We ran r2SCAN+rVV10 on a surface Ge atom (bonded to H and 2 Ge, and to F of the adsorbate; 1.6 Å below the adsorbate-free surface's top heavy atom) beside reacted ClF3 (split into ClF (with no bond to the surface) and 2 × F (on Ge)) on dimerized Ge(100) (2×1) fully covered by OH/H pairs, one per dimer, with the OH groups in line along one side of the row (θ = 0.78 nm⁻²) (remark: other products may be lower) and found that its bond length Ge-H is 1.54 Å, its shortest bond length Ge-Ge is 2.44 Å, its longest bond length Ge-Ge is 2.45 Å and its bond length Ge-F (to the adsorbate) is 1.74 Å.